First-principles data

We ran r2SCAN + transition-state theory with a kT/h prefactor on an O-vacancy defect near the Al2O3–In0.5Ga0.5As(001) (cation-terminated) interface (5.8 Å into the amorphous Al2O3 from interface 1, the upper cation-terminated (001) face of In0.5Ga0.5As against Al2O3, total charge +1, reaction: H in the O vacancy → the vacancy + H on a nearby anion) (remark: one path at one site in one model; not checked against measurements) and found that its log₁₀ of the forward reaction rate (s⁻¹) including zero-point energy at 125 °C is -17.3 and its log₁₀ of the forward reaction rate (s⁻¹) including zero-point energy at 400 °C is -4.7.
When the reaction Sn2F4(cr) = Sn2F4(g) (molecules joined by long bonds, space group C2/c, 4 formula units per primitive cell) is calculated with rev-vdW-DF2 (remark: this method missed its lab check on differences between like compounds; probably too high, as the crystal has no thermal expansion or disorder), the molar entropy of sublimation at T = 298 K and p = 1 bar is 195 J/(mol K).
We ran r2SCAN+rVV10 on an inhibitor layer of 1-octanethiol (bound by OctSH → C8H17S* + ½ H2) on bare TiN(100) (1.78 nm² cell) (remark: this method missed its lab check on layers' densities and losses; the layer may not be full) and found that its saturation coverage θ_sat (filled until no sites remain or further molecules gain over 1.0 eV less than the first) is 5.6 molecules per nm².
When SiN(CH3)2 adsorbed on C49 TiSi2(021) with Si termination (a < c < b setting) is calculated with r2SCAN+rVV10//rev-vdW-DF2 (remark: the same calculation in rev-vdW-DF2 missed its lab check), the reaction energy of formation from gaseous CH4, NH3, SiH4 and H2 is 0.74 eV.
When polar orthorhombic (Pca21) ZrO2 with Al on 6.25% of the cation sites, Y on 6.25% of the cation sites and compensating vacancies on 3.12% of the O sites (stress-free, one quasi-random Zr28Al2Y2O62 cell, single domain, axis 1 the long one and 3 along the polarization as counted from fluorite) is calculated with DFT-HSE06 (remark: not checked against measurements; a more distorted form of the stress-free polar phase is lower), the second-order elastic constant C44 is 74 GPa, the second-order elastic constant C55 is 45 GPa and the second-order elastic constant C66 is 92 GPa.
We ran HSE06 (relaxed in HSE06) on two H trapped at one O vacancy in amorphous In–Ga–Zn–O with an In:Ga:Zn cation ratio of 4:1:1 (site mean, EF set to the CBM, μ values = ½E(O2) and ½E(H2)) (remark: a learned potential made the glass; not checked against measurements) and found that its formation energy in charge state +2 is 2.07 eV and its formation energy in charge state 0 is 3.87 eV.
We ran PBEsol ΔSCF on r2SCAN+rVV10 geometries on a surface Rh atom (bonded to 9 Rh, and to C and Mg of the adsorbate; 0.2 Å above the adsorbate-free surface's top heavy atom) beside intact adsorbed MgCp2 on clean (111) surface of rhodium (θ = 1.01 nm⁻²) (remark: its lab check passed, but had no case like this; partly dissociated, with a bond stretched by over 18%; at best metastable, as a reacted form is lower) and found that its Rh 3d5/2 binding energy (referenced to the Fermi level, calibrated to one measured line) is 306.91 eV and its Rh 3d5/2 CLS relative to the substrate component is -0.31 eV.
When an extra Mo atom in amorphous AlN (charge +1, Fermi level at mid-gap, mean over cells' lowest sites) is calculated with DD-PBE0 on r2SCAN geometries (remark: not checked against measurements; a learned potential made the glass), the solution energy (atomic Mo reference) is -2.42 eV.
We ran r2SCAN+rVV10 on an antiparallel bilayer of HfS2 on ZrS2 in AbC CbA stacking (anion positions in capital letters, lowest plane first, strained to remove the lattice mismatch) (remark: not checked against measurements) and found that its relative energy ΔE (reference: AbC AcB stacking) is 62.67 meV per unit cell, its d_int (distance between the layers' facing atomic planes) is 3.575 Å and its potential step (top vacuum minus bottom vacuum) is 29.2 mV.
When C replacing O (C_O) in rutile SnO2 in P42/mnm (charge +2, C1 symmetry, local vibrational mode: the 3rd highest of 3, mainly a stretch of Sn-C) is calculated with HSE06 at r2SCAN's lattice (remark: its lab check passed, but had no case like this; may lie within the host's longitudinal optical band), the harmonic vibrational frequency is 800 1/cm.
We ran detailed balance with unit sticking on r2SCAN+rVV10//rev-vdW-DF2 on C2H4 adsorbed at the Ni-terminated (100) face of δ-Ni2Si, with axes b < a < c (remark: the same calculation in rev-vdW-DF2 missed its lab check on binding energies) and found that its log10 k_des (s⁻¹) at 200 °C is 0.4, its log10 k_des (s⁻¹) at 300 °C is 3.1 and its log10 k_des (s⁻¹) at 400 °C is 4.9.
When the reaction Ni(Me-amd)2(g) + 2 Al(CH3)3(g) → Ni(s) + 2 Al(Me-amd)(CH3)2(g) + 1/3 C2H2(g) + 4/3 CH4(g) (Me-amd: N,N'-dimethylacetamidinate) is calculated with CCSD(T) with measured sublimation enthalpies, the change in enthalpy on reaction, ΔH, at 298 K is -3.58 eV.
We ran r2SCAN+rVV10 on the 3-cation-layer brookite TiO2(010) slab in vacuum (indices defined for lattice constants 9.2, 5.4, 5.1 Å, nothing adsorbed) (remark: this method missed its lab check) and found that its percent change in the distance between cation planes 1 and 2 with respect to the bulk (counting inward from each surface and averaging the two) is -1.3 %.
When the band of the O-H stretch of hydrogen-bonded OH bonded to Si (the 2nd highest in wavenumber of 3 such; one mode per cell) at the reacting site before the step O-H* + O-Hf(C5H5)(NMe2)2* → (O)2Hf(C5H5)(NMe2)* + HNMe2 (earlier: HfCp(NMe2)3 binds at O-H and loses NMe2 as HNMe2) on amorphous SiO2 with 4.1 OH per nm² (1.5 nm² cell) is calculated with r2SCAN+rVV10 (remark: such values missed their lab check in r2SCAN+rVV10; one small patch, and a learned potential made the glass; rough for a hydrogen-bonded group), the anharmonic vibrational frequency in the Morse approximation is 3180 1/cm.
We ran DFT-PBEsol on the band of the bend of NH bonded to two Si (2 modes per cell) at the reacting site before the step Mo(CO)6 → Mo(CO)5* + CO on β-Si3N4(0001) functionalized with NH2 at 6.0/nm² and NH at 6.0/nm² (supercell cross-section 1.5 nm²) (remark: not checked against measurements; rough, from few k-points) and found that its total in-plane IR intensity per cell (both components added) is 400 km/mol.
We ran harmonic transition-state theory on optB88-vdW//rev-vdW-DF2 on Al(CH3)2Cl(a) → Al(CH3)2(a) + Cl(a) on NiAl(110)-Al/Ni (remark: the same calculation in rev-vdW-DF2 missed its lab check on barriers; the saddle has no imaginary mode on a rigid slab) and found that its decadic logarithm of the forward rate coefficient in s⁻¹ at 200 °C is 10.3, its decadic logarithm of the forward rate coefficient in s⁻¹ at 300 °C is 10.8, its decadic logarithm of the forward rate coefficient in s⁻¹ at 400 °C is 11.1, its base-10 logarithm of the per-site reverse rate constant in s⁻¹ at 300 °C and unit coverages is 12.1 and its log10 γ at 300 °C, γ = reaction probability per gas-surface collision is 0.0.
When Li replacing Zn paired with a vacancy on the O sublattice (Li_Zn–V_O) in monoclinic InGaZnO4 (indium gallium zinc oxide) in P2/m (Ga and Zn ordered in rows, charge 0, spin 1/2, on the O site with 3 In and 1 Zn at a mean 2.12 Å, about Cs symmetry, nucleus: O with 1 Ga at 1.98 Å and 3 In at 2.19 to 2.23 Å, 2.19 Å from the atom with the most spin, mean of 2 alike) is calculated with DD-PBE0 on HSE06 geometries (remark: this charge is never the stable one), the isotropic ¹⁷O hyperfine constant A_iso is -79.8 MHz, the axial component of the ¹⁷O hyperfine tensor, (A∥ − A_iso)/2 is -9.88 MHz, the ¹⁷O CQ is -1.70 MHz and the atomic spin population (Voronoi partitioning) is 0.067 electrons.
When the reaction [C5H7O2]* + Mo(NMe2)4 → NMe2* + [C5H7O2]Mo(NMe2)3* (Mo(NMe2)4 = tetrakis(dimethylamido)molybdenum) at a full inhibitor layer of acetylacetone (enol) (bound by Hacac → C5H7O2* + ½ H2; 3.3 per nm²), less one molecule per cell, on bare Mo(110) (1.54 nm² cell) is calculated with r2SCAN+rVV10 (remark: an unconfirmed saddle; the reference layer relaxed to a lower form), the transition-state Mo–O distance (reacting atoms) is 2.20 Å, the d_short(Mo-N) of the reacting pairs at the TS is 2.55 Å and the longer reacting Mo-N distance at the transition state is 2.71 Å.
When a substitutional Zn impurity paired with a substitutional Zn impurity (Zn_Si–Zn_Si) in Si-I (charge +1, spin 1/2, about C2h symmetry, nucleus: Si with 4 Si at 2.35 to 2.36 Å, 3.79 Å from the atom with the most spin, mean of 4 alike) is calculated with DFT-HSE06 (remark: probably depends on the cell's size; sensitive to the k-mesh; the isotropic part lacks core polarization), the ²⁹Si principal hyperfine coupling constant (smallest in magnitude) is -0.43 MHz, the intermediate-magnitude principal value of the ²⁹Si hyperfine tensor is -0.69 MHz and the silicon-29 hyperfine interaction along the principal axis of strongest coupling is -9.27 MHz.
We ran r2SCAN+rVV10 on the reaction Al-O + HBr → Al-Br + H-O of one molecule with one Al-O bond in Al2O3 with an amorphous structure (single representative site, initially r(Al–O) = 1.79 Å, 4 O on the attacked Al, 3 Al on the leaving O, angles to the bond 125°/134°, final state (FS)) (remark: a learned potential made the glass; other bonds change too; the molecule falls apart with no barrier) and found that its partial charge of the attacked aluminum from Bader analysis is 2.46 e, its partial charge (Bader) on the leaving O is -1.54 e, its net atomic charge of the molecule's Br from Bader analysis is -0.79 e and its transferred-H Bader charge is 0.65 e.
We ran BEEF-vdW on rescaled rev-vdW-DF2 geometries on one antimony atom incorporated on the nickel sublattice of NiSi at 1.7 Å below the Ni/Si-terminated (111) face (shortest axis b, longest axis c, antimony relaxes out of the lattice site) (remark: the same calculation in rev-vdW-DF2 missed its lab check on pure metals; a host atom moved far off its site; metastable, as the impurity lies over 1 eV lower away from the site) and found that its Sb-for-Ni substitutional energy with μ(Sb) = E(SbH3, gas) − (3/2)E(H2, gas) and μ(Ni) = E(FM bulk Ni) per atom is 1.47 eV.
When an O atom (bonded to 4 In; 3.63 Å from the defect) at interstitial H (charge +1; as a hydroxyl; nearest metals In at 2.7 Å, In at 2.7 Å, In at 2.8 Å, In at 3.1 Å and In at 3.3 Å) in glassy In2O3 is calculated with LAK on r2SCAN geometries (remark: such values missed their lab check; a learned potential made the glass; includes a lasting rearrangement of the glass), the electric quadrupole coupling constant C_Q of the O-17 nucleus is -2.33 MHz.
We ran B3LYP-D4/C-PCM with no outer waters on aqueous [SnCl3(OH)]²⁻ (seesaw, singlet) and found that its max. harmonic vib. freq. is 3734 1/cm.
When N2H4 adsorbed on a free monolayer of WSe2 (coverage 0.66 per nm², intact) is calculated with r2SCAN+rVV10 (remark: not checked against measurements), the electronic adsorption energy ΔE_ads, exothermic negative is -0.27 eV.